Simulation summary

tetragonal Ga2OY4 (#139)
functional: r2SCAN, from the optical spectrum
Drude plasma frequency: 1.62 eV

rhombohedral GaPdSr2 (#160)
functional: r2SCAN, from the optical spectrum
Drude plasma frequency: 3.98 eV

monoclinic Pd5Se2 (#15)
functional: r2SCAN, from the optical spectrum
Drude plasma frequency: 2.70 eV

tetragonal Ga2MgZr (#123)
functional: r2SCAN, from the optical spectrum
Drude plasma frequency: 5.50 eV

Ca6Bi3O (Cmc21)
functional: r2SCAN+rVV10, from the optical spectrum
Drude plasma frequency: 1.64 eV

orthorhombic MoTi (#65)
functional: r2SCAN, from the optical spectrum
Drude plasma frequency: 6.99 eV

orthorhombic Cu3Ir (#62)
functional: r2SCAN, from the optical spectrum
Drude plasma frequency: 3.56 eV

Ta2Ge (Pnma)
functional: r2SCAN+rVV10, from the optical spectrum
Drude plasma frequency: 3.36 eV

triclinic Cd2Na13 (#2)
functional: r2SCAN+rVV10, from the optical spectrum
Drude plasma frequency: 4.11 eV

tetragonal MnNi4 (#87)
functional: r2SCAN, from the optical spectrum
Drude plasma frequency: 5.58 eV

orthorhombic CoSnY (#62)
functional: r2SCAN, from the optical spectrum
Drude plasma frequency: 1.62 eV

Pd5SnTe2 (I4/mmm)
functional: r2SCAN, from the optical spectrum
Drude plasma frequency: 3.24 eV

rhombohedral Nb2Ta2Ti (#166)
functional: r2SCAN, from the optical spectrum
Drude plasma frequency: 5.59 eV

monoclinic La3PTe2 (#12)
functional: r2SCAN, from the optical spectrum
Drude plasma frequency: 3.16 eV

orthorhombic Mo5Ta3 (#71)
functional: r2SCAN, from the optical spectrum
Drude plasma frequency: 6.87 eV

Sb4PSe7 (P-3m1), wavelength: 550, thickness: 10
functional: r2SCAN, from the optical spectrum
Drude plasma frequency: 2.23 eV

trigonal C2HfTa3 (#164)
functional: r2SCAN, from the optical spectrum
Drude plasma frequency: 3.05 eV

tetragonal Te2V3 (#139)
functional: r2SCAN+rVV10, from the optical spectrum
Drude plasma frequency: 2.15 eV

tetragonal In11Se16 (#115)
functional: r2SCAN, from the optical spectrum
Drude plasma frequency: 1.88 eV

V2GeC (P63/mmc)
functional: r2SCAN, from the optical spectrum
Drude plasma frequency: 4.16 eV

hexagonal As4NaRh6 (#187)
functional: r2SCAN, from the optical spectrum
Drude plasma frequency: 2.87 eV

CaAu (Cmcm)
functional: r2SCAN+rVV10, from the optical spectrum
Drude plasma frequency: 4.91 eV

cubic B6K (#221)
functional: r2SCAN, from the optical spectrum
Drude plasma frequency: 4.56 eV

cubic NiSc (#221)
functional: r2SCAN, from the optical spectrum
Drude plasma frequency: 6.58 eV

Cr4Ga2CN (P-3m1)
functional: r2SCAN, from the optical spectrum
Drude plasma frequency: 1.89 eV

orthorhombic AlCo6Fe5 (#71)
functional: r2SCAN, from the optical spectrum
Drude plasma frequency: 6.05 eV

monoclinic O2Ti5 (#15)
functional: r2SCAN+rVV10, from the optical spectrum
Drude plasma frequency: 1.84 eV

tetragonal AuBi4Rh (#123)
functional: r2SCAN+rVV10, from the optical spectrum
Drude plasma frequency: 5.31 eV

V2AlC MAX phase (P63/mmc)
functional: r2SCAN, from the optical spectrum
Drude plasma frequency: 4.07 eV

monoclinic Bi3S3Se (#11)
functional: r2SCAN+rVV10, from the optical spectrum
Drude plasma frequency: 4.00 eV

TiCoGa5 (P4/mmm)
functional: r2SCAN, from the optical spectrum
Drude plasma frequency: 4.77 eV

Zr3Be2B4 (C2/m)
functional: r2SCAN, from the optical spectrum
Drude plasma frequency: 4.93 eV